Computed values

[r²SCAN] amorphous In-Ga oxide (In:Ga = 2:1), Ga atom (with a share of the trapped electrons; neighbours O at 1.85, 1.87 and 1.89 Å; nearest metal In at 2.79 Å; 1.69 Å from the defect) at an O vacancy (charge 0; the missing O was bonded to 2 In and 1 Ga; nearest metals In at 1.6 Å, Ga at 1.7 Å, In at 2.6 Å, In at 3.3 Å and In at 3.6 Å) (remark: a learned potential made the glass): gain ΔN_s in sphere-integrated s-state occupation, referenced to the same atom in the defect-free system = 0.07
[r²SCAN] Ga-Zn-O in the amorphous phase (Ga:Zn at. ratio 1:2), Zn atom (with a share of the trapped electrons; neighbours O at 2.03, 2.16 and 2.42 Å; nearest metal Zn at 2.44 Å; 2.08 Å from the defect) at an O vacancy holding one H (charge -1; as H on metal; the missing O was bonded to 1 Ga and 3 Zn; nearest metals Ga at 1.8 Å, Zn at 2.1 Å, Zn at 2.2 Å, Zn at 2.8 Å and Zn at 3.2 Å) (remark: a learned potential made the glass; metals trap two of the electrons, and in HSE06 such forms are almost never as stable as charge +1): gain ΔN_s in sphere-integrated s-state occupation, referenced to the same atom in the defect-free system = 0.13
[r²SCAN] non-crystalline In–Ga–Zn oxide with [In]:[Ga]:[Zn] = 1:3:6, Ga atom (with a share of the trapped electrons; neighbours O at 1.86, 1.90 and 1.98 Å; nearest metal Ga at 2.43 Å; 1.47 Å from the defect) at an O vacancy (charge 0; the missing O was bonded to 2 Ga and 1 Zn; nearest metals Ga at 1.5 Å, Ga at 1.6 Å, Zn at 2.4 Å, Ga at 3.3 Å and Zn at 3.5 Å) (remark: a learned potential made the glass): gain ΔN_s in sphere-integrated s-state occupation, referenced to the same atom in the defect-free system = 0.11
[r²SCAN] non-crystalline In–Ga–Zn oxide with [In]:[Ga]:[Zn] = 2:3:1, Zn atom (with a share of the trapped electrons; neighbours O at 1.94, 1.99 and 2.00 Å; nearest metal In at 2.82 Å; 3.69 Å from the defect) at interstitial H (charge -1; as a hydroxyl; nearest metals Ga at 2.5 Å, In at 2.7 Å, In at 2.8 Å, In at 3.0 Å and Ga at 3.0 Å) (remark: a learned potential made the glass; it may ionize in a larger cell; metals trap two of the electrons, and in HSE06 such forms are almost never as stable as charge +1): gain ΔN_s in sphere-integrated s-state occupation, referenced to the same atom in the defect-free system = 0.06
[r²SCAN] Ga-Zn-O in the amorphous phase (Ga:Zn at. ratio 2:1), Ga atom (with a share of the trapped electrons; neighbours O at 1.84, 1.86 and 2.03 Å; nearest metal Ga at 2.37 Å; 1.58 Å from the defect) at an O vacancy (charge 0; the missing O was bonded to 3 Ga; nearest metals Ga at 1.6 Å, Ga at 1.7 Å, Zn at 3.4 Å, Zn at 3.4 Å and Ga at 3.5 Å) (remark: a learned potential made the glass; includes a lasting rearrangement of the glass): gain ΔN_s in sphere-integrated s-state occupation, referenced to the same atom in the defect-free system = 0.11
[r²SCAN] In-Zn-O in the amorphous phase (In:Zn at. ratio 1:5), Zn atom (with a share of the trapped electrons; neighbours O at 2.00, 2.08 and 2.18 Å; nearest metal Zn at 2.53 Å; 1.83 Å from the defect) at an O vacancy holding one H (charge -1; as H on metal; the missing O was bonded to 4 Zn; nearest metals Zn at 1.7 Å, Zn at 1.8 Å, Zn at 1.9 Å, Zn at 2.1 Å and Zn at 3.2 Å) (remark: a learned potential made the glass; it may ionize in a larger cell; metals trap two of the electrons, and in HSE06 such forms are almost never as stable as charge +1): gain ΔN_s in sphere-integrated s-state occupation, referenced to the same atom in the defect-free system = 0.08
[r²SCAN] Ga-Zn-O in the amorphous phase (Ga:Zn at. ratio 1:5), Zn atom (with a share of the trapped electrons; neighbours O at 1.94, 2.10 and 2.13 Å; nearest metal Zn at 2.38 Å; 1.65 Å from the defect) at an O vacancy (charge 0; the missing O was bonded to 4 Zn; nearest metals Zn at 1.6 Å, Zn at 1.7 Å, Zn at 1.9 Å, Zn at 2.4 Å and Zn at 3.1 Å) (remark: a learned potential made the glass): gain ΔN_s in sphere-integrated s-state occupation, referenced to the same atom in the defect-free system = 0.10
[r²SCAN] non-crystalline In–Ga–Zn oxide with [In]:[Ga]:[Zn] = 3:1:1, Ga atom (with a share of the trapped electrons; neighbours O at 1.91, 1.91 and 2.01 Å; nearest metal In at 2.86 Å; 1.44 Å from the defect) at an O vacancy with one H 2.9 Å away (charge -1; as H on metal; the missing O was bonded to 2 In, 1 Ga and 1 Zn; the metals nearest to the vacant site are Ga at 1.4 Å, In at 2.0 Å, In at 2.2 Å, Zn at 2.4 Å and Ga at 3.2 Å) (remark: a learned potential made the glass; the structure isn't a minimum in HSE06; it may ionize in a larger cell; metals trap two of the electrons, and in HSE06 such forms are almost never as stable as charge +1): gain ΔN_s in sphere-integrated s-state occupation, referenced to the same atom in the defect-free system = 0.14
[r²SCAN] Ga-Zn-O in the amorphous phase (Ga:Zn at. ratio 1:1), Zn atom (with a share of the trapped electrons; neighbours O at 1.93, 2.13 and 2.21 Å; nearest metal Ga at 2.39 Å; 1.84 Å from the defect) at an O vacancy (charge 0; the missing O was bonded to 2 Ga and 1 Zn; nearest metals Ga at 1.4 Å, Zn at 1.8 Å, Ga at 2.0 Å, Zn at 3.1 Å and Zn at 3.2 Å) (remark: a learned potential made the glass): gain ΔN_s in sphere-integrated s-state occupation, referenced to the same atom in the defect-free system = 0.10
[r²SCAN] In-Ga-O in the amorphous phase (In:Ga at. ratio 1:1), In atom (with a share of the trapped electrons; neighbours O at 2.18, 2.19, 2.22, 2.31 and 2.49 Å; nearest metal Ga at 2.79 Å; 4.82 Å from the defect) at an O vacancy holding one H (charge -1; as H on metal; the missing O was bonded to 1 In and 2 Ga; nearest metals Ga at 1.7 Å, In at 2.0 Å, Ga at 3.0 Å, Ga at 3.5 Å and Ga at 3.5 Å) (remark: a learned potential made the glass; it may ionize in a larger cell; metals trap two of the electrons, and in HSE06 such forms are almost never as stable as charge +1; includes a lasting rearrangement of the glass): gain ΔN_s in sphere-integrated s-state occupation, referenced to the same atom in the defect-free system = 0.10
[r²SCAN] non-crystalline In–Ga–Zn oxide with [In]:[Ga]:[Zn] = 1:2:1, Ga atom (with a share of the trapped electrons; neighbours O at 1.89, 1.94 and 1.95 Å; nearest metal In at 2.81 Å; 1.81 Å from the defect) at an O vacancy with one H 3.9 Å away (charge -1; as H on metal; the missing O was bonded to 1 In, 2 Ga and 1 Zn; the metals nearest to the vacant site are Ga at 1.8 Å, In at 2.0 Å, In at 2.2 Å, Zn at 2.5 Å and In at 3.2 Å) (remark: a learned potential made the glass; the structure isn't a minimum in HSE06; metals trap two of the electrons, and in HSE06 such forms are almost never as stable as charge +1): gain ΔN_s in sphere-integrated s-state occupation, referenced to the same atom in the defect-free system = 0.13
[r²SCAN] non-crystalline In–Ga–Zn oxide with [In]:[Ga]:[Zn] = 2:1:3, In atom (with a share of the trapped electrons; neighbours O at 2.08, 2.12 and 2.31 Å; nearest metal Zn at 2.61 Å; 1.79 Å from the defect) at an O vacancy holding one H (charge -1; as H on metal; the missing O was bonded to 2 In and 2 Zn; nearest metals Zn at 1.7 Å, In at 1.8 Å, Zn at 2.0 Å, In at 2.4 Å and In at 3.5 Å) (remark: a learned potential made the glass; it may ionize in a larger cell; metals trap two of the electrons, and in HSE06 such forms are almost never as stable as charge +1): gain ΔN_s in sphere-integrated s-state occupation, referenced to the same atom in the defect-free system = 0.21
[r²SCAN] non-crystalline In–Ga–Zn oxide with [In]:[Ga]:[Zn] = 2:1:1, Ga atom (with a share of the trapped electrons; neighbours O at 1.84, 1.96 and 2.04 Å; nearest metal In at 2.66 Å; 1.62 Å from the defect) at an O vacancy with one H 3.4 Å away (charge -1; as H on metal; the missing O was bonded to 3 In and 1 Zn; the metals nearest to the vacant site are Ga at 1.6 Å, In at 1.7 Å, In at 2.4 Å, Zn at 3.0 Å and In at 3.6 Å) (remark: a learned potential made the glass; metals trap two of the electrons, and in HSE06 such forms are almost never as stable as charge +1): gain ΔN_s in sphere-integrated s-state occupation, referenced to the same atom in the defect-free system = 0.13